Calculated properties

We ran r2SCAN meta-GGA on Sc2CuSn6 (Cmmm) and found that its 11 component of the elastic stiffness tensor in Voigt notation is 119 GPa, its 12 component of the elastic stiffness tensor in Voigt notation is 42.9 GPa, its 13 component of the elastic stiffness tensor in Voigt notation is 61.3 GPa, its 22 component of the elastic stiffness tensor in Voigt notation is 112 GPa, its 23 component of the elastic stiffness tensor in Voigt notation is 42.6 GPa and its 33 component of the elastic stiffness tensor in Voigt notation is 107 GPa.

When SrAg (Cmcm) is calculated with r2SCAN meta-GGA, the 11 component of the elastic stiffness tensor in Voigt notation is 42.3 GPa, the 12 component of the elastic stiffness tensor in Voigt notation is 20.2 GPa, the 13 component of the elastic stiffness tensor in Voigt notation is 24.9 GPa, the 22 component of the elastic stiffness tensor in Voigt notation is 44.5 GPa, the 23 component of the elastic stiffness tensor in Voigt notation is 23.4 GPa and the 33 component of the elastic stiffness tensor in Voigt notation is 50.3 GPa.